First-principles data

Crystal, Symmetry, Case, Method, Remark, Result
Sn4CuCo3, #156, -, DFT-LDA, -, density of states within about 0.2 eV of the Fermi level 1.149 states/eV per atom; spin polarisation near the Fermi level -49.30 %; largest spin moment on one atom 1.540 μB
Ce2GaAl4Si, Amm2, -, optB86b-vdW, -, density of states within about 0.2 eV of the Fermi level 1.525 states/eV per atom
Pt7Zr, #225, under uniaxial strain of +1.5% in the [111] direction, DFT (PBEsol), -, "density of states within about 0.2 eV of the Fermi level 0.998 states/eV per atom; energy relative to the unstrained cell 2.823 meV/atom; uniaxial stress, positive in tension 3.954 GPa"
NiIr2PtGe4, #6, -, DFT (PBEsol), -, density of states within about 0.2 eV of the Fermi level 0.216 states/eV per atom
AuK2, #191, with the lattice vectors of K2Cu, WC, -, density of states within about 0.2 eV of the Fermi level 0.360 states/eV per atom; mean Fermi velocity 6.696 10⁵ m/s
Fe2LuYCGe2, #8, -, DFT (PBEsol), -, density of states within about 0.2 eV of the Fermi level 0.522 states/eV per atom
CuPdZr2, #123, -, HSE06 hybrid DFT, -, density of states within about 0.2 eV of the Fermi level 0.639 states/eV per atom; mean Fermi velocity 4.471 10⁵ m/s
Sc3SiS2, #71, "(001)-plane biaxial strain: +1%, cell clamped out of plane", r2SCAN+D3(BJ), -, "density of states within about 0.2 eV of the Fermi level 0.292 states/eV per atom; energy relative to the unstrained cell 2.697 meV/atom; mean in-plane stress, positive in tension 2.285 GPa"
Mo6NbTaTi, #149, +0.75% (0001) biaxial strain, DFT (PBEsol), -, "density of states within about 0.2 eV of the Fermi level 0.723 states/eV per atom; energy relative to the unstrained cell 1.173 meV/atom; mean in-plane stress, positive in tension 1.991 GPa"
Au6PtCoMn, #8, -, r2SCAN+rVV10, -, density of states within about 0.2 eV of the Fermi level 0.370 states/eV per atom; spin polarisation near the Fermi level -25.59 %; largest spin moment on one atom 4.336 μB
Zn2PdY3, #123, under uniaxial strain of +2.4% in the [001] direction, TM, -, density of states within about 0.2 eV of the Fermi level 0.738 states/eV per atom
AlB2-type zirconium boride, -, under uniaxial strain of -1% in the [0001] direction, MS-PBEl, -, "density of states within about 0.2 eV of the Fermi level 0.107 states/eV per atom; energy relative to the unstrained cell 1.362 meV/atom; uniaxial stress, positive in tension -3.939 GPa"
Cu2Ta2C, #166, -, r2SCAN+SOC, -, density of states within about 0.2 eV of the Fermi level 0.223 states/eV per atom
ZnHg2MgTe4, #160, -, HSE06 hybrid DFT, -, density of states within about 0.2 eV of the Fermi level 0.349 states/eV per atom
Ti5Si, #65, -, DFT (PBEsol), doubtful: it relaxed to a cell whose proportions differ from the given one's by over 8%, density of states within about 0.2 eV of the Fermi level 1.343 states/eV per atom
rock-salt tantalum(IV) carbide, -, "(111)-plane biaxial strain: -3.6%, cell clamped out of plane", HSE12, -, "density of states within about 0.2 eV of the Fermi level 0.223 states/eV per atom; mean Fermi velocity 13.04 10⁵ m/s; energy relative to the unstrained cell 82.58 meV/atom; mean in-plane stress, positive in tension -36.30 GPa"
MnAg2, C2/m, -, r2SCAN meta-GGA, -, density of states within about 0.2 eV of the Fermi level 0.409 states/eV per atom; largest spin moment on one atom 4.134 μB
In4Zr4TiHf, #83, -, r2SCAN+SOC, -, "density of states within about 0.2 eV of the Fermi level 0.691 states/eV per atom; largest spin moment on one atom 1.281 μB; largest orbital moment on one atom, in size 0.040 μB"
Ni2Mo2W, #107, -, TASK, -, density of states within about 0.2 eV of the Fermi level 0.312 states/eV per atom
Al2Co2Ti, #160, under uniaxial strain of -2% in the [0001] direction, r2SCAN meta-GGA, -, density of states within about 0.2 eV of the Fermi level 0.840 states/eV per atom; spin polarisation near the Fermi level -35.43 %; largest spin moment on one atom 1.026 μB
Ga4NbZr, #191, -, rev-vdW-DF2, -, density of states within about 0.2 eV of the Fermi level 0.914 states/eV per atom
BiIn2NiPd, #156, "(10-10)-plane biaxial strain: +2.25%, cell clamped out of plane", DFT (PBEsol), -, "density of states within about 0.2 eV of the Fermi level 0.518 states/eV per atom; mean in-plane stress, positive in tension 3.675 GPa"
Cd2Zn4Mo, #139, -, DFT (PBEsol), "doubtful: the average over energy may be far from the value at the Fermi level itself, and can even change the other way", density of states within about 0.2 eV of the Fermi level 0.703 states/eV per atom
KNdO2, R-3m, +1% biaxial strain in the (10-10) plane, DFT (PBEsol), -, "density of states within about 0.2 eV of the Fermi level 1.124 states/eV per atom; mean Fermi velocity 0.861 10⁵ m/s; spin polarisation near the Fermi level 100 %; largest spin moment on one atom 2.842 μB; energy relative to the unstrained cell 1.349 meV/atom; mean in-plane stress, positive in tension 1.512 GPa"
Fe5RhPt2, I4/mmm, +2% biaxial strain in the (001) plane, DFT-LDA, -, density of states within about 0.2 eV of the Fermi level 1.365 states/eV per atom; spin polarisation near the Fermi level -7.24 %; largest spin moment on one atom 2.593 μB
Zr2Ag2Mg3Sn, Fmmm, -, DFT-LDA, -, density of states within about 0.2 eV of the Fermi level 0.622 states/eV per atom
Sn2CdHg2S5, #160, with the lattice vectors of Pb2CdSn2S5, DFT (PBEsol), doubtful: this method may have relaxed the cell to another structure than the given one, density of states within about 0.2 eV of the Fermi level 0.220 states/eV per atom
TaPCl, Cm, -2% biaxial strain in the (001) plane, rev-vdW-DF2, -, "density of states within about 0.2 eV of the Fermi level 0.413 states/eV per atom; energy relative to the unstrained cell 6.277 meV/atom; mean in-plane stress, positive in tension -2.296 GPa"
CoTi, #221, +1% (110) biaxial strain, r2SCAN meta-GGA, -, density of states within about 0.2 eV of the Fermi level 0.577 states/eV per atom; mean Fermi velocity 4.292 10⁵ m/s; spin polarisation near the Fermi level 67.91 %; largest spin moment on one atom 1.430 μB
AlCr, #221, -, OFR2, not the ground state, density of states within about 0.2 eV of the Fermi level 0.390 states/eV per atom; mean Fermi velocity 4.373 10⁵ m/s; spin polarisation near the Fermi level -39.67 %; largest spin moment on one atom 2.632 μB
Al5N3As2, #160, with the lattice vectors of Ga5N3As2, LDA (VWN), -, density of states within about 0.2 eV of the Fermi level 0.151 states/eV per atom
MgYPd, P63/mmc, -, r2SCAN meta-GGA, -, density of states within about 0.2 eV of the Fermi level 0.669 states/eV per atom; energy relative to the P-62m structure 85.39 meV/atom